Simulation summary

Ge, substitutional Pt (Pt$_\text{Ge}$), at the measured lattice, charge +1, spin 1/2, about C3v symmetry, nucleus: Ge with 4 Ge at 2.45 Å, 8.05 Å from the atom with the most spin, mean of 3 alike
functional: r2SCAN on HSE06 geometries
remark: sensitive to the k-mesh; rough, as it's sensitive to the k-mesh; the isotropic part lacks core polarization
isotropic component of the germanium-73 hyperfine tensor: -7.72 MHz
anisotropic ⁷³Ge hyperfine coupling constant b (A∥ = a + 2b): -0.32 MHz